monoclinic Ca2(O2)F2 (C2/m) / HSE06 / calculated least direct gap: 5.59 eV / calculated band gap with spin-orbit coupling: 4.92 eV
orthorhombic Rb4AuCl3 (Cmmm) / HSE06 / calculated least direct gap: 3.98 eV / calculated band gap with spin-orbit coupling: 3.91 eV / calculated least direct gap with spin-orbit coupling: 3.91 eV
monoclinic SbAs3Se6 (P21/m) / HSE06 / calculated least direct gap: 1.09 eV / calculated band gap with spin-orbit coupling: 0.92 eV / calculated least direct gap with spin-orbit coupling: 1.04 eV
Cs2YGaI6 (Fm-3m) / r2SCAN+rVV10 / calculated least direct gap: 2.77 eV / calculated band gap with spin-orbit coupling: 2.70 eV